Calculated properties

| formula | symmetry | case | method | result |
|---|---|---|---|---|
| monoclinic Ag-Cu-Al compound AgCuAl3 | P2/m, monoclinic | uniaxial strain ε = -0.5% along [100] | DFT-PBEsol | longest Al bond length in the first coordination shell 3.021 Å; mean lateral strain ε_lat 0.350 % |
| orthorhombic AlB2N3 | Amm2, orthorhombic | at p = 2 GPa | rev-vdW-DF2 | longest Al bond length in the first coordination shell 1.808 Å; (V − V0)/V0 -4.583 % |
| monoclinic aluminum trichloride (AlCl3) | C2/m, monoclinic | at p = 2 GPa | PBE+D3(BJ) | longest Al bond length in the first coordination shell 2.315 Å; (V − V0)/V0 -7.796 % |
| AlB7N8 | Fmm2 | at 0.5 GPa | r2SCAN+D3(BJ) | longest Al bond length in the first coordination shell 1.650 Å; (V − V0)/V0 -1.340 % |
| orthorhombic GaAl2P3 (gallium aluminum phosphide) | C222, orthorhombic | -1% (010) biaxial strain | DFT-PBEsol | longest Al bond length in the first coordination shell 2.359 Å; εzz (z normal to the (010) plane) 0.990 % |
| monoclinic Ir-Cu-Al compound IrCu2Al6 | P2/m, monoclinic | at p = 12 GPa | DFT-r2SCAN | longest Al bond length in the first coordination shell 2.899 Å; (V − V0)/V0 -8.234 % |
| θ-aluminium oxide | C2/m, monoclinic | uniaxial strain ε = +1.5% along [010] | DFT-PBE | longest Al bond length in the first coordination shell 2.042 Å; mean lateral strain ε_lat -0.335 % |
| orthorhombic Ti6AlInC2 (titanium aluminum indium carbide) | Pmma, orthorhombic | +3% (100) biaxial strain | DFT-PBEsol | longest Al bond length in the first coordination shell 3.002 Å; εzz (z normal to the (100) plane) -1.689 % |
| monoclinic Ga-Al compound GaAl3 | C2/m, monoclinic | +3% (001) biaxial strain | DFT-PBE | longest Al bond length in the first coordination shell 3.024 Å; εzz (z normal to the (001) plane) -2.379 % |
| monoclinic GaAl2N3 (gallium aluminum nitride) | Cm, monoclinic | +1.5% (010) biaxial strain | DFT-PBEsol | longest Al bond length in the first coordination shell 1.928 Å; εzz (z normal to the (010) plane) -0.873 % |
| monoclinic Li2NiAlO4 (lithium nickel aluminum oxide) | C2/m, monoclinic | +1.5% (001) biaxial strain | DFT-PBEsol | longest Al bond length in the first coordination shell 1.942 Å; εzz (z normal to the (001) plane) -0.871 % |
| monoclinic Y6InAlN8 (yttrium indium aluminum nitride) | C2/m, monoclinic | uniaxial strain ε = -0.75% along [100] | DFT-PBEsol | longest Al bond length in the first coordination shell 2.261 Å; mean lateral strain ε_lat 0.164 % |
| In3Ga2Al3P8 | Cm | -0.75% biaxial strain in the (001) plane | DFT-r2SCAN | longest Al bond length in the first coordination shell 2.420 Å; εzz (z normal to the (001) plane) 0.455 % |
| FeNi2ZnAl2 | Pm | +1% uniaxial strain along [001] | DFT-PBE | longest Al bond length in the first coordination shell 2.972 Å; mean lateral strain ε_lat -0.294 % |
| InAlSb2 | Cm | -1.5% biaxial strain in the (010) plane | DFT-PBEsol | longest Al bond length in the first coordination shell 2.688 Å; εzz (z normal to the (010) plane) 1.159 % |
| Y3In3AlGaN8 | Cm | +2.4% uniaxial strain along [001] | DFT (LDA) | longest Al bond length in the first coordination shell 2.662 Å; mean lateral strain ε_lat -0.580 % |
| Ga3AlN4 | Cm | +2% biaxial strain in the (100) plane | DFT-PBE | longest Al bond length in the first coordination shell 1.946 Å; εzz (z normal to the (100) plane) -0.907 % |
| orthorhombic Ti-Ru-Al compound Ti3Ru2Al3 | Pmm2, orthorhombic | uniaxial strain ε = -1.6% along [100] | DFT-PBE | longest Al bond length in the first coordination shell 3.230 Å; mean lateral strain ε_lat 0.627 % |
| orthorhombic Ce2Al2GeSi | Imm2, orthorhombic | uniaxial strain ε = -1% along [001] | DFT-PBE | longest Al bond length in the first coordination shell 2.464 Å; mean lateral strain ε_lat 0.328 % |
| AlNbAs2Cl2 | P2/m | at 2 GPa | r2SCAN+D3(BJ) | longest Al bond length in the first coordination shell 2.577 Å; (V − V0)/V0 -5.083 % |
| orthorhombic Ga2AlAs3 (gallium aluminum arsenide) | Imm2, orthorhombic | -0.8% (001) biaxial strain | DFT-PBEsol | longest Al bond length in the first coordination shell 2.454 Å; εzz (z normal to the (001) plane) 0.768 % |
| orthorhombic Ir-Ni-Cu-Al compound Ir2NiCuAl4 | Cmmm, orthorhombic | uniaxial strain ε = +2.4% along [010] | DFT-PBEsol | longest Al bond length in the first coordination shell 3.116 Å; mean lateral strain ε_lat -0.874 % |
| orthorhombic MgGaAlO4 (magnesium gallium aluminum oxide) | Imma, orthorhombic | uniaxial strain ε = -0.8% along [100] | DFT-PBEsol | longest Al bond length in the first coordination shell 1.932 Å; mean lateral strain ε_lat 0.223 % |
| orthorhombic InAl4As4Sb | Imm2, orthorhombic | - | DFT (LDA) | longest Al bond length in the first coordination shell 2.610 Å |
| orthorhombic Y-Zr-Al compound Y2Zr3Al3 | Amm2, orthorhombic | +1% (010) biaxial strain | DFT-PBE | longest Al bond length in the first coordination shell 3.405 Å; εzz (z normal to the (010) plane) -1.282 % |
| Al3B5N8 | Pmm2 | - | rev-vdW-DF2 | longest Al bond length in the first coordination shell 1.882 Å |
| Y2AlSi2 | Immm | +3% uniaxial strain along [010] | DFT-r2SCAN | longest Al bond length in the first coordination shell 2.649 Å; mean lateral strain ε_lat -0.736 % |
| monoclinic In3Ga2AlSb6 (indium gallium aluminum antimonide) | Cm, monoclinic | -1.5% (001) biaxial strain | DFT-PBEsol | longest Al bond length in the first coordination shell 2.723 Å; εzz (z normal to the (001) plane) 0.894 % |
| InAl2As3 | C222 | +0.8% uniaxial strain along [010] | DFT-PBEsol | longest Al bond length in the first coordination shell 2.485 Å; mean lateral strain ε_lat -0.273 % |
| orthorhombic Sc6InAlN8 (scandium indium aluminum nitride) | Pmmm, orthorhombic | uniaxial strain ε = -1.5% along [100] | DFT-PBE | longest Al bond length in the first coordination shell 2.200 Å; mean lateral strain ε_lat 0.321 % |
| monoclinic AgAlAs2P2 | C2, monoclinic | at p = 1.5 GPa | DFT-PBEsol | longest Al bond length in the first coordination shell 2.523 Å; (V − V0)/V0 -2.558 % |
| orthorhombic MgInAlO4 (magnesium indium aluminum oxide) | Imma, orthorhombic | uniaxial strain ε = -2% along [001] | DFT-PBEsol | longest Al bond length in the first coordination shell 1.999 Å; mean lateral strain ε_lat 0.784 % |